Simulation summary

Crystal, Space group, Functional, Shear elastic modulus [GPa], Elastic modulus (E) [GPa]
Hg1 Si1 Te4 Tl2, I-42m, r2SCAN+rVV10, 13, 33
Hf-Mo-Sn compound HfMoSn4, P4/nbm, DFT (r2SCAN), 55, 141